1. Ru4SrSb12 [Im-3, #204], r2SCAN-relaxed structure: DFT (PBEsol) average carrier speed at the Fermi level 2.83 ×10⁵ m/s
2. Ca-doped m-Hf0.5Zr0.5O2 (P21/c), 3.12 cat% Ca, with 1.56% compensating O vacancies, fully relaxed Zr16Hf15CaO63 supercell, one special quasi-random structure: r2SCAN+rVV10 angle between the a and c axes of the monoclinic cell (β) 99.3 deg, V per cation 34.85 Å3
3. B2 AlIr, r2SCAN-relaxed structure: HSE06 hybrid DFT average carrier speed at the Fermi level 9.92 ×10⁵ m/s
4. amorphous SiO2 with 4.1×10¹⁴ OH/cm², WF6 adsorbed, surface cell area 1.45 nm²: r2SCAN+rVV10 (remark: not checked against measurements; one patch of a glass that a learned potential made; the slab has a lower form) ΔE_ads for the molecularly adsorbed state (negative = stable) -0.57 eV